Simulation summary

formula  system  theory  remark  initial-state O 1s binding energy relative to the average for oxygen in the defect-free film [eV]  initial-state contribution to the O 1s binding energy shift, referenced to the same atom with no defect present [eV]
indium zinc oxide (amorphous, 1 In per 2 Zn)  O atom (bonded to 2 In and 2 Zn; 3.16 Å from the defect) at interstitial H (charge -1; as a hydroxyl; nearest metals Zn at 2.5 Å, Zn at 2.6 Å, Zn at 2.7 Å, Zn at 2.8 Å and Zn at 2.9 Å)  DFT (r2SCAN)  not checked against measurements; a learned potential made the glass; it may ionize in a larger cell; metals trap two of the electrons, and in HSE06 such forms are almost never as stable as charge +1; includes a lasting rearrangement of the glass; without the cell's charged background, about 0.2 eV higher per unit of positive charge; with the core hole its sign may differ  -0.41  0.06
amorphous In2O3  O atom (bonded to 4 In; 2.70 Å from the defect) at an O vacancy (charge +2; the missing O was bonded to 4 In; nearest metals In at 2.4 Å, In at 2.4 Å, In at 2.4 Å, In at 2.5 Å and In at 3.1 Å)  DFT (r2SCAN)  not checked against measurements; a learned potential made the glass; without the cell's charged background, about 0.2 eV higher per unit of positive charge; with the core hole its sign may differ  0.21  0.23
amorphous multicomponent oxide with In, Ga and Zn cations in a mole ratio of 1:4:1  O atom (bonded to 1 In and 2 Ga; 3.94 Å from the defect) at interstitial H (charge +1; as a hydroxyl; nearest metals Zn at 2.4 Å, Ga at 2.5 Å, Ga at 2.5 Å, In at 2.7 Å and In at 2.8 Å)  DFT (r2SCAN)  not checked against measurements; a learned potential made the glass; without the cell's charged background, about 0.2 eV higher per unit of positive charge; with the core hole its sign may differ  -0.31  0.16
gallium zinc oxide (amorphous, 2 Ga per 1 Zn)  O atom (neighbours Ga at 1.86 Å (which has 4 O), Ga at 1.89 Å (4 O), Ga at 1.95 Å (3 O); 3.18 Å from the defect) at an O vacancy (charge 0; the missing O was bonded to 2 Ga and 1 Zn; nearest metals Zn at 1.6 Å, Ga at 1.7 Å, Ga at 2.4 Å, Ga at 3.1 Å and Ga at 3.2 Å)  DFT (r2SCAN)  not checked against measurements; a learned potential made the glass; with the core hole its sign may differ  0.18  -0.45